Q: What does DFT (PBEsol) give for YNbN<sub>2</sub> (Pnma, No. 62)?
A: The average volume per atom is 12.3 Å3/atom.

Task: estimate the r2SCAN meta-GGA result for VRu<sub>3</sub>Te<sub>6</sub> (R-3, No. 148).
Answer: average volume per atom 22.5 Å3/atom